Computed values

[r2SCAN-D4/SMD//B3LYP-D4 with no outer waters] the aqueous conversion of [Ga(C2H4NO2)(H2O)4]²⁺ (octahedral, singlet, ligand bound by 1 amine N and 1 carboxyl O) to [Ga(C2H5NO2)(OH)(H2O)3]²⁺ (octahedral, singlet, ligand bound by 1 amine N and 1 carboxyl O, protonated at carboxyl O), balanced by liquid water; ligand, in any protonation state: glycinate (remark: not checked against measurements): standard Gibbs energy change at 25 °C = 21.9 kJ/mol
[LC-ωPBE-D3(BJ)/SMD//B3LYP-D4 with no outer waters] aqueous conversion of [Ti(C6H5O7)(OH)(H2O)2] (distorted octahedral, singlet, ligand bound by 1 alcohol O and 2 carboxyl O, protonated at carboxyl O) to [Ti(C6H6O7)(OH)2(H2O)] (octahedral, singlet, ligand bound by 1 alcohol O and 2 carboxyl O, protonated at carboxyl O ×2), balanced by liquid water; ligand, in any protonation state: citrate (remark: not checked against measurements): standard Gibbs energy change at 25 °C = 6.0 kJ/mol
[r2SCAN-D4/SMD//B3LYP-D4 with no outer waters] aqueous conversion of [CrO2Cl2(H2O)2] (distorted octahedral, singlet) to [CrO2Cl2] (tetrahedral, singlet), H₂O(l) used to balance the equation (remark: not checked against measurements): standard Gibbs energy change at 25 °C = -21.0 kJ/mol
[PBE0-D3(BJ)/SMD//B3LYP-D4 with no outer waters] the aqueous conversion of [Co(C3H6NO2)(H2O)4]⁺ (octahedral, quartet, ligand bound by 1 amine N and 1 carboxyl O) to [Co(C3H7NO2)(OH)(H2O)4]⁺ (octahedral, quartet, ligand bound by 1 carboxyl O, protonated at amine N), balanced by liquid water; ligand, in any protonation state: β-alaninate (remark: not checked against measurements): standard Gibbs energy change at 25 °C = 27.8 kJ/mol
[PBE0-D3(BJ)/SMD//B3LYP-D4 with no outer waters] the aqueous conversion of [Zn(C3H6NO2)(H2O)4]⁺ (octahedral, singlet, ligand bound by 1 amine N and 1 carboxyl O) to [Zn(C3H6NO2)(H2O)3]⁺ (trigonal bipyramidal, singlet, ligand bound by 1 amine N and 1 carboxyl O), balanced by liquid water; ligand, in any protonation state: L-alaninate (remark: not checked against measurements): standard Gibbs energy change at 25 °C = 1.9 kJ/mol
[LC-ωPBE-D3(BJ)/SMD//B3LYP-D4 with no outer waters] the aqueous conversion of [Sb(H3SiO4)(OH)2(H2O)] (seesaw, singlet, ligand bound by 1 O, protonated at O ×3) to [Sb(H3SiO4)(OH)2] (trigonal pyramidal, singlet, ligand bound by 1 O, protonated at O ×3), balanced by liquid water; ligand, in any protonation state: silicate (remark: not checked against measurements): standard Gibbs energy change at 25 °C = -12.3 kJ/mol
[LC-ωPBE-D3(BJ)/SMD//B3LYP-D4 with no outer waters] aqueous conversion of [Cu(NO3)(H2O)5]⁺ (octahedral, doublet, ligand bound by 1 O) to [Cu(NO3)(H2O)4]⁺ (square pyramidal, doublet, ligand bound by 1 O), balanced by liquid water; ligand, in any protonation state: nitrate (remark: not checked against measurements): standard Gibbs energy change at 25 °C = -2.4 kJ/mol
[LC-ωPBE-D3(BJ)/SMD//B3LYP-D4 with no outer waters] aqueous conversion of [Ni(C6H8N3O2)(H2O)3]⁺ (octahedral, triplet, ligand bound by 1 amine N, 1 carboxyl O and 1 ring N, protonated at ring N) to [Ni(C6H8N3O2)(H2O)4]⁺ (octahedral, triplet, ligand bound by 1 amine N and 1 ring N, protonated at ring N), balanced by liquid water; ligand, in any protonation state: L-histidinate (remark: not checked against measurements): standard Gibbs energy change at 25 °C = 23.1 kJ/mol
[ωB97M-V/SMD//B3LYP-D4 with no outer waters] aqueous conversion of [Zr(C2H3O2)(OH)(H2O)6]²⁺ (dodecahedral, singlet, ligand bound by 1 carboxyl O) to [Zr(C2H3O2)(OH)(H2O)5]²⁺ (dodecahedral, singlet, ligand bound by 2 carboxyl O), balanced by liquid water; ligand, in any protonation state: acetate (remark: not checked against measurements): standard Gibbs energy change at 25 °C = -21.4 kJ/mol
[LC-ωPBE-D3(BJ)/SMD//B3LYP-D4 with no outer waters] aqueous conversion of [Ce(C2O4)(H2O)6]⁺ (dodecahedral, doublet, ligand bound by 2 carboxyl O) to [Ce(C2O4)(H2O)5]⁺ (capped trigonal prismatic, doublet, ligand bound by 2 carboxyl O), balanced by liquid water; ligand, in any protonation state: oxalate (remark: not checked against measurements): standard Gibbs energy change at 25 °C = -0.7 kJ/mol
[PBE0-D3(BJ)/SMD//B3LYP-D4 with no outer waters] the aqueous conversion of [Ti(C4H5O4)(OH)3(H2O)] (distorted octahedral, singlet, ligand bound by 2 carboxyl O, protonated at carboxyl O) to [Ti(C4H4O4)(OH)2(H2O)] (trigonal bipyramidal, singlet, ligand bound by 2 carboxyl O), balanced by liquid water; ligand, in any protonation state: succinate (remark: not checked against measurements): standard Gibbs energy change at 25 °C = 8.1 kJ/mol
[PBE0-D3(BJ)/SMD//B3LYP-D4 with no outer waters] the aqueous conversion of [Ni(C2H6NO)(H2O)4]⁺ (octahedral, triplet, ligand bound by 1 alcohol O and 1 amine N) to [Ni(C2H7NO)(OH)(H2O)3]⁺ (octahedral, triplet, ligand bound by 1 alcohol OH and 1 amine N, protonated at coordinated alcohol O), balanced by liquid water; ligand, in any protonation state: ethanolamine (remark: not checked against measurements): standard Gibbs energy change at 25 °C = 6.8 kJ/mol
[ωB97M-V/SMD//B3LYP-D4 with 12 explicit outer waters and a learned potential's vibrations] aqueous conversion of [Ta(HPO4)(OH)4(H2O)]⁻ (octahedral, singlet, ligand bound by 1 phosphoryl O, protonated at phosphoryl O) to [Ta(H2PO4)(OH)5]⁻ (octahedral, singlet, ligand bound by 1 phosphoryl O, protonated at phosphoryl O ×2), balanced by liquid water; ligand, in any protonation state: phosphate (remark: not checked against measurements; unsure by about 10 kJ/mol): standard Gibbs energy change at 25 °C = 1.0 kJ/mol
[PBE0-D3(BJ)/SMD//B3LYP-D4 with no outer waters] aqueous conversion of [Co(C5H7O2)(H2O)4]⁺ (octahedral, quartet, ligand bound by 2 carbonyl O) to [Co(C5H7O2)(H2O)3]⁺ (trigonal bipyramidal, quartet, ligand bound by 2 carbonyl O), balanced by liquid water; ligand, in any protonation state: acetylacetonate (remark: not checked against measurements): standard Gibbs energy change at 25 °C = 6.9 kJ/mol
[LC-ωPBE-D3(BJ)/SMD//B3LYP-D4 with no outer waters] aqueous conversion of [CaCl(H2O)6]⁺ (pentagonal bipyramidal, singlet) to [CaCl(H2O)5]⁺ (octahedral, singlet), H₂O(l) used to balance the equation (remark: not checked against measurements): standard Gibbs energy change at 25 °C = -9.2 kJ/mol
[r2SCAN-D4/SMD//B3LYP-D4 with no outer waters] aqueous conversion of [HfF3(OH)(H2O)2] (octahedral, singlet) to [HfF3(OH)(H2O)3] (capped octahedral, singlet), H₂O(l) used to balance the equation (remark: not checked against measurements): standard Gibbs energy change at 25 °C = 26.2 kJ/mol
[r2SCAN-D4/SMD//B3LYP-D4 with no outer waters] aqueous conversion of [YF(H2O)7]²⁺ (dodecahedral, singlet) to [YF(H2O)8]²⁺ (capped square antiprismatic, singlet), H₂O(l) used to balance the equation (remark: not checked against measurements): standard Gibbs energy change at 25 °C = 10.6 kJ/mol
[ωB97M-V/SMD//B3LYP-D4 with no outer waters] the aqueous conversion of [Zn(NH3)3(H2O)3]²⁺ (distorted octahedral, singlet) to [Zn(NH3)3(H2O)]²⁺ (tetrahedral, singlet), balanced by liquid water (remark: not checked against measurements): standard Gibbs energy change at 25 °C = -19.7 kJ/mol
[PBE0-D3(BJ)/SMD//B3LYP-D4 with no outer waters] aqueous conversion of [MoOCl(OH)3(H2O)]⁻ (distorted octahedral, doublet) to [MoOCl(OH)3]⁻ (trigonal bipyramidal, doublet), H₂O(l) used to balance the equation (remark: not checked against measurements): standard Gibbs energy change at 25 °C = -17.2 kJ/mol
[r2SCAN-D4/SMD//B3LYP-D4 with no outer waters] aqueous conversion of [Ni(NH3)5(H2O)]²⁺ (octahedral, triplet) to [Ni(NH3)5]²⁺ (square pyramidal, triplet), H₂O(l) used to balance the equation (remark: not checked against measurements): standard Gibbs energy change at 25 °C = 16.5 kJ/mol
[LC-ωPBE-D3(BJ)/SMD//B3LYP-D4 with no outer waters] aqueous conversion of [Co(CH3S)(H2O)5]⁺ (octahedral, quartet, ligand bound by 1 thiol S) to [Co(CH3S)(H2O)3]⁺ (tetrahedral, quartet, ligand bound by 1 thiol S), balanced by liquid water; ligand, in any protonation state: methanethiolate (remark: not checked against measurements): standard Gibbs energy change at 25 °C = -1.7 kJ/mol
[ωB97M-V/SMD//B3LYP-D4 with 12 explicit outer waters and a learned potential's vibrations] aqueous conversion of [Cu(CN)2(H2O)2]⁻ (seesaw, singlet, ligand bound by 2 C) to [Cu(CN)2]⁻ (linear, singlet, ligand bound by 2 C), balanced by liquid water; ligand, in any protonation state: cyanide (remark: not checked against measurements; unsure by about 10 kJ/mol): standard Gibbs energy change at 25 °C = 7.0 kJ/mol
[ωB97M-V/SMD//B3LYP-D4 with no outer waters] the aqueous conversion of [Ru(C7H4O3)(H2O)4]⁺ (octahedral, doublet, ligand bound by 1 carboxyl O and 1 phenolic O) to [Ru(C7H5O3)(OH)(H2O)3]⁺ (octahedral, doublet, ligand bound by 1 carboxyl O and 1 phenolic O, protonated at carboxyl O), balanced by liquid water; ligand, in any protonation state: salicylate (remark: not checked against measurements): standard Gibbs energy change at 25 °C = 12.9 kJ/mol
[PBE0-D3(BJ)/SMD//B3LYP-D4 with no outer waters] aqueous conversion of [Sc(C2O4)(H2O)5]⁺ (capped trigonal prismatic, singlet, ligand bound by 2 carboxyl O) to [Sc(C2O4)(H2O)4]⁺ (octahedral, singlet, ligand bound by 2 carboxyl O), balanced by liquid water; ligand, in any protonation state: oxalate (remark: not checked against measurements): standard Gibbs energy change at 25 °C = -0.4 kJ/mol